formula; space group; functional; ΔEf [eV/atom]
Ca3Gd2Pb3; P63/mcm; r2SCAN+rVV10; -0.7